At the PET-OMat-S (machine-learned potential) level, scandium nickel aluminum nitride (ScNiAlN) (#129) (remark: without LO-TO splitting) shows a highest-frequency Γ mode without LO–TO splitting of 673 cm-1. According to GGA-PBEsol, the Pd-Ni-Sn compound PdNiSn (#11) (remark: without LO-TO splitting) has a highest-frequency Γ mode without LO–TO splitting of 233 cm-1. At the PET-OMat-S (machine-learned potential) level, the La-Co-Ga compound LaCo2Ga5 (#71) (remark: without LO-TO splitting) shows a highest-frequency Γ mode without LO–TO splitting of 321 cm-1. At the GGA-PBEsol level, the Ti-Cu compound TiCu2 (#194) (remark: without LO-TO splitting) shows a highest-frequency Γ mode without LO–TO splitting of 348 cm-1. At the PET-OMAD-S (machine-learned potential) level, KPbBi (P63mc) (remark: without LO-TO splitting) shows a highest-frequency Γ mode without LO–TO splitting of 122 cm-1. According to PET-OMat-S (machine-learned potential), thallium zirconium bromide (Tl2ZrBr6) (#12) (remark: without LO-TO splitting) has a highest-frequency Γ mode without LO–TO splitting of 209 cm-1. At the GGA-PBEsol level, sodium vanadium bromide (Na3VBr6) (#5) (remark: without LO-TO splitting) shows a highest-frequency Γ mode without LO–TO splitting of 257 cm-1. At the MACE-MPA-0 (machine-learned potential) level, tantalum ruthenium nickel silicide (Ta2RuNiSi2) (#160) (remark: without LO-TO splitting) shows a highest-frequency Γ mode without LO–TO splitting of 320 cm-1. At the MACE-MPA-0 (machine-learned potential) level, the Pt-Ni-Au compound Pt3Ni2Au (#123) (remark: without LO-TO splitting) shows a highest-frequency Γ mode without LO–TO splitting of 229 cm-1. At the EAM (force field) level, MgPt5Pd2 (I4/mmm) (remark: without LO-TO splitting) shows a highest-frequency Γ mode without LO–TO splitting of 384 cm-1. According to PET-OMat-S (machine-learned potential), lanthanum iridium tin germanide (La3IrSn3Ge2) (#189) (remark: without LO-TO splitting) has a highest-frequency Γ mode without LO–TO splitting of 161 cm-1. According to MACE-MPA-0 (machine-learned potential), the Mn-Ga-Al compound Mn4GaAl5 (#12) (remark: without LO-TO splitting) has a highest-frequency Γ mode without LO–TO splitting of 305 cm-1. At the PET-OMAD-S (machine-learned potential) level, RuCuAl4 (P4/mmm) (remark: without LO-TO splitting) shows a highest-frequency Γ mode without LO–TO splitting of 315 cm-1. According to PET-OMat-S (machine-learned potential), BaNi3 (P63/mmc) (remark: without LO-TO splitting) has a highest-frequency Γ mode without LO–TO splitting of 255 cm-1. According to PET-MAD-S 1.6 (machine-learned potential), ZrRuAl (Cmcm) (remark: without LO-TO splitting) has a highest-frequency Γ mode without LO–TO splitting of 395 cm-1. According to MACE-MPA-0 (machine-learned potential), calcium lanthanum oxide (CaLaO4) (#8) (remark: without LO-TO splitting) has a highest-frequency Γ mode without LO–TO splitting of 937 cm-1. At the MACE-MPA-0 (machine-learned potential) level, MoCo3Si5 (P3m1) (remark: without LO-TO splitting) shows a highest-frequency Γ mode without LO–TO splitting of 347 cm-1. According to GGA-PBEsol, CdHg4Se3Te2 (Imm2) (remark: without LO-TO splitting) has a highest-frequency Γ mode without LO–TO splitting of 169 cm-1. At the GGA-PBEsol level, mercury phosphide (HgP2) (#33) (remark: without LO-TO splitting) shows a highest-frequency Γ mode without LO–TO splitting of 457 cm-1. At the rev-vdW-DF2 level, CrCoS2Br2 (#11) (remark: without LO-TO splitting) shows a highest-frequency Γ mode without LO–TO splitting of 381 cm-1. According to PET-OMat-S (machine-learned potential), CaAg2Se2 (P-3m1) (remark: without LO-TO splitting) has a highest-frequency Γ mode without LO–TO splitting of 179 cm-1. According to SevenNet-l3i5 (machine-learned potential), hafnium palladium silicide (Hf2PdSi2) (#71) (remark: without LO-TO splitting) has a highest-frequency Γ mode without LO–TO splitting of 428 cm-1. According to PET-MAD-S 1.6 (machine-learned potential), the Zr-Ti compound ZrTi4 (#87) (remark: without LO-TO splitting) has a highest-frequency Γ mode without LO–TO splitting of 193 cm-1. At the GGA-PBEsol level, Zn3Cd2S2Te3 (#160) (remark: without LO-TO splitting) shows a highest-frequency Γ mode without LO–TO splitting of 311 cm-1. At the GGA-PBEsol level, YBa2O3F (#129) (remark: without LO-TO splitting) shows a highest-frequency Γ mode without LO–TO splitting of 566 cm-1. According to GGA-PBEsol, BaRuIrGe2 (I-4m2) (remark: without LO-TO splitting) has a highest-frequency Γ mode without LO–TO splitting of 272 cm-1. According to PET-OMat-S (machine-learned potential), Co5Pt6Cu (Cmmm) (remark: without LO-TO splitting) has a highest-frequency Γ mode without LO–TO splitting of 240 cm-1. According to GGA-PBEsol, titanium iridium phosphide (TiIrP) (#189) (remark: without LO-TO splitting) has a highest-frequency Γ mode without LO–TO splitting of 424 cm-1. According to GGA-PBEsol, VGeSb (#129) (remark: without LO-TO splitting) has a highest-frequency Γ mode without LO–TO splitting of 303 cm-1. According to GGA-PBEsol, lead tin mercury sulfide (Pb2Sn2HgS5) (#8) (remark: without LO-TO splitting) has a highest-frequency Γ mode without LO–TO splitting of 310 cm-1. According to PET-MAD-S 1.6 (machine-learned potential), Nb2CSb (#166) (remark: without LO-TO splitting) has a highest-frequency Γ mode without LO–TO splitting of 576 cm-1. At the GGA-PBEsol level, the La-Y-Rh-Cu compound LaYRhCu (#216) (remark: without LO-TO splitting) shows a highest-frequency Γ mode without LO–TO splitting of 139 cm-1.